PET-MAD, by classical dynamics predicts that D88 Zr$_5$Si$_3$ (element: Zr, temperature: 1500, vacancies: 2) (remark: an upper limit) has a base-10 logarithm of the zirconium tracer diffusivity D* (or its upper bound) at 1500 K and 2% vacancies on the Zr sublattice, by MD using a universal MLIP of -8.44 cm²/s.